Calculated properties

Calculations on Mg on Al's site next to O on N's site in wurtzite AlN (P63mc) (charge +1, spin 1/2, about Cs symmetry, nucleus: N with 4 Al at 1.88 to 1.90 Å, 2.92 Å from the atom with the most spin) with DFT-HSE06 yield a ¹⁴N HFC principal value A$_{ii}$ (lowest in magnitude) of -1.14 MHz, a ¹⁴N HFC principal value A$_{ii}$ (second largest in magnitude) of -1.17 MHz, a ¹⁴N HFC tensor principal value of greatest magnitude of 8.82 MHz and a core spin-polarisation contribution to the ¹⁴N Fermi contact term of -3.22 MHz.